[r²SCAN] EuThIr4 (No. 216) (remark: the magnetic order is undecided): net moment = 1.14 μB per atom
[r2SCAN+rVV10] CsYb2I5 (I4/mcm): calculated band gap = 0.90 eV
[HSE] Sr2PI2 (No. 12): calculated band gap = 1.74 eV
[r²SCAN] Hf4CuZn2 (Cmmm): net moment = 0.00 μB per atom
[r²SCAN] HfZrTi4 (No. 183): volume = 19.1 Å³ per atom
[r2SCAN+U+rVV10 fit to orders, mean field] VOBr2 (No. 44): mean-field Curie temperature by the fit to orders = 30 K
[r2SCAN+U] CoAlO3 (No. 161): energy of formation = -2.29 eV per atom
[r²SCAN] Ag2MgO2 (No. 92): density = 6.34 g/cm³, energy above competing phases = 43 meV/atom, cohesive energy = 3.86 eV/atom
[r2SCAN+rVV10] Cs2InAsBr6 (No. 225): volume = 35.0 Å³ per atom
[r2SCAN+rVV10] CsLuF4 (No. 164): density = 6.09 g/cm³, energy above competing phases = 76 meV/atom, cohesive energy = 5.41 eV/atom
[GGA-PBE] TaFeRu2 (Fm-3m): largest atomic moment = 3.23 μB, magnetisation = 0.91 T, size of the spin polarisation at Fermi level = 33 %, lead of parallel spins over the best other order = 31 meV per magnetic atom
[PBEsol+DMFT at 600 K] Mn(HCO3)2 (No. 15), double counting: following, kelvin: 600: magnetic ions' share of the states at the poorer edge of the gap by DMFT, taken as 0 if there is no gap or a wide band sets it = 1 %, mean lasting moment of the Mn atoms by DMFT = 4.9 μB
[r²SCAN] MgAl2O4 (Imma): shear modulus = 131 GPa, Young's modulus = 326 GPa [measured: MgAl2O4 (Fd-3m): Young's modulus 250 GPa (ceramic); MgAl2O4 (spinel, Fd-3m): shear modulus 108.5 GPa (298 K)]
[r2SCAN+rVV10] Cs2PdBr5 (No. 139): density = 4.39 g/cm³, energy above competing phases = 2 meV/atom, cohesive energy = 2.95 eV/atom
[r²SCAN] Tl2TiO3 (No. 62): density = 7.22 g/cm³, energy above competing phases = -49 meV/atom, cohesive energy = 4.97 eV/atom
[r²SCAN] NaCoSnO4 (P21/c): net moment = 0.00 μB per atom
[HSE] Bi2SF4 (No. 166): calculated least direct gap = 3.67 eV
[r²SCAN] Sc2PdSi2 (No. 127): volume = 16.9 Å³ per atom
[rev-vdW-DF2] In2ZrBr6 (No. 225) (remark: the crystal is unstable): energy to give off solid Br = 1.49 eV per Br atom
[r2SCAN+U] ZnCrO4 (No. 82): density = 2.66 g/cm³, energy above competing phases = 62 meV/atom
[r²SCAN] 2H-CuScO2 (P63/mmc): shear modulus = 49 GPa, Young's modulus = 133 GPa
[r²SCAN] V3AsN (No. 63): bulk modulus = 158 GPa
[r²SCAN] Rh2O3 (Cmc21), no spin: calculated least direct gap = 0.53 eV [measured: Rh2O3 (III, Pbca): band gap 1.2 eV]
[r2SCAN+U] FeO2 (No. 12): largest atomic moment = 3.27 μB, magnetisation = 0.00 T, lead of parallel spins over the best other order = -167.6 meV per magnetic atom